{"formula": "W3Mo2", "sg": "C2/m", "case": "(100) surface, 10.6 Å film", "xc": "DFT (PBE)", "work function [eV]": 3.65}
{"formula": "orthorhombic NiGe", "case": "(100) slab, film 5.3 angstroms in thickness", "xc": "r2SCAN meta-GGA", "work function [eV]": 4.63}
{"formula": "ordered Hf0.5Ti0.5N", "sg": "P4/mmm", "case": "(110) slab, film 6.5 angstroms in thickness", "xc": "DFT-LDA", "work function [eV]": 2.73}
{"formula": "PdRu3", "sg": "Pm-3m", "case": "(111) surface, 17.5 Å film", "xc": "DFT (PBEsol)", "work function [eV]": 5.16}